{"compound": "a-In-Ga-Zn-O (In:Ga:Zn = 2:1:2) containing an H_i defect", "system": "model 7 (161 atoms/cell)", "method": "HSE06 + transition-state theory with r2SCAN prefactors", "remark": "a learned potential made the glass; the activation energy is too high, to judge by measurements", "log10 of the defect's diffusivity in cm²/s (charge +1, at 100 °C)": -18.3, "log10 of the defect's diffusivity in cm²/s (charge +1, at 200 °C)": -14.6, "log10 of the defect's diffusivity in cm²/s (charge +1, at 300 °C)": -12.2, "log10 of the defect's diffusivity in cm²/s (charge +1, at 400 °C)": -10.5}
{"compound": "hydroxylated α-Al2O3(0001), with 15.3 bridging OH per nm²", "system": "reaction O-H* + Cu(dmap)2 → O-Cu(dmap)* + Hdmap (first ligand exchange; dmap = 1-dimethylamino-2-propoxo), 1.37 nm² cell", "method": "HSE06-D3(BJ)//r2SCAN+rVV10", "remark": "r2SCAN+rVV10 missed its lab check on barriers; a higher saddle may lie on the way", "activation barrier (from the adsorbed state) [eV]": 1.06, "transition-state energy (relative to the separated reactants) [eV]": -0.81, "reverse barrier (from the adsorbed products) [eV]": 0.09, "overall barrier (largest rise from any state to a later one, desorption included) [eV]": 1.77}